Crystal & Symmetry & Case & Method & Remark & Result \\
\hline
CrPS3Te & C2/m & sheet, 2 layers & HISS & - & net magnetic moment μ 0.5 μB per atom \\
ScPtAgIn & F-43m & - & r2SCAN meta-GGA & - & heat of formation -0.7 eV atom⁻¹ \\
SrRh2As2 & P2_1/c, monoclinic & (0 0 1) slab, 12.6 Å film & DFT (PBEsol) & - & near-Fermi-level density of states (DOS, window half-width ≈ 0.2 eV) 0.381 states/eV per atom \\
CaY2Au2CuIn3 & Cm, monoclinic & palladium-for-gold substitution (Pd_Au), 1 in 6 & SOGGA11 & doubtful: it includes the strain energy of another functional's geometry & substitutional energy 0.0 eV \\
HfZr2N3 & P-6m2, hexagonal & neutral native nitrogen interstitial (N_i), 48-atom cell, from the pure elements & HSE06 hybrid DFT & doubtful: it includes the strain energy of another functional's geometry & defect formation enthalpy ΔHf 2.9 eV \\
Ca2HgI4 & R-3m, rhombohedral & two-dimensional structure, 2 layers & r2SCAN meta-GGA & - & CBM depth below vacuum 2.8 eV \\
ZnSiPAs & I2_12_12_1, orthorhombic & - & HSE06 hybrid DFT & - & calculated largest energy gap near the Fermi level 1.803 eV; calculated electronic gap between occupied and empty levels 1.803 eV \\
Sr2MgIr4Sn3 & P-4m2, tetragonal & - & DFT (PBEsol) & - & elastic constant C33 168.6 GPa; elastic constant C44 35.72 GPa; ν_VRH 0.354 \\